Computed values

1. PtAgCuAl3 (Pmm2), neutral platinum on the silver site, 24-atom simulation cell: HSE density of states within about 0.4 eV of the Fermi level 0.340 states/eV per atom
2. Ti4V2C3N3 (P4mm): r²SCAN lattice constant a 2.972 Å, lattice constant c 12.79 Å
3. Sc4TiIn5 (P4/mmm), (110) face, film thickness 4.4 Å: r²SCAN work function 3.71 eV
4. Lu4Te3S2O2 (C2): mBJ (remark: doubtful) mean electron mass 0.26 electron masses